Q: What does RPBE ΔSCF on r²SCAN+rVV10 geometries give for a surface Mo atom (bonded to 10 Mo, and to Cl and Si of the adsorbate; 0.1 Å above the adsorbate-free surface's top heavy atom) beside the adsorbed product of the step SiH2Cl* → SiH2* + Cl* (earlier: SiH2Cl2 dissociates at its bond to Cl) on pristine Mo(110) (coverage 0.89 per nm²) (remark: its lab check passed, but had no case like this; the product may have lower forms)?
A: The core-level Mo 3d5/2 binding energy (from the Fermi level, calibrated to one measured line) is 227.85 eV and the core-level Mo 3d5/2 binding-energy shift (relative to the substrate's own line) is -0.04 eV.